First-principles data

According to GGA-PBE, CrMoO6 (space group Amm2, orthorhombic) (at 6 GPa) (remark: doubtful) has a theoretical band gap Eg of 1.25 eV.

At the PET-OMat-S (machine-learned potential) level, GaNbC2 (space group P63mc, hexagonal) shows an average volume per atom of 13.8 Å3/atom.

According to GGA-PBEsol, Lu2Si2O7 (space group P21/m, monoclinic) (remark: doubtful) has a harmonic average of the effective mass of holes over crystal directions of 2.623 m_e.

According to GGA-PBEsol, HgCdSeTe (space group Amm2, orthorhombic) has an average volume per atom of 26.5 Å3/atom.

According to PET-OMat-S (machine-learned potential), Ge5Sn (space group Imm2) has an average volume per atom of 25.9 Å3/atom.

Experiment gives unstrained CdO (Fm-3m) an optical gap of 2.5 eV. According to GGA-PBEsol, rock-salt CdO (-0.8% strain applied along the [110] axis) has a theoretical band gap Eg of 0.00 eV.

Measurements on ZnS (phase not stated) find a formation enthalpy of -205.98 kJ/mol (298.15 K). According to MACE-MPA-0+D3(BJ) (machine-learned potential), ZnS (space group P63mc) (started as P63mc (form 1)) has a formation energy per atom of -0.87 eV per atom.

As measured, BaTiO3 (P4mm) has an electronic permittivity of 5.8 (from n squared), a refractive index of 2.365 (at 546 nm) and a size of the birefringence of 0.07 (single crystal). At the GGA-PBE level, tetragonal BaTiO3 (space group P4mm, tetragonal) shows a lowest optical-branch frequency at the BZ center (negative for an imaginary mode) of -132.0 1/cm, a one-third of the trace of the high-frequency dielectric tensor of 5.825, a direction-averaged n(0) of 2.413 and an optical anisotropy Δn (ne − no) of -0.223.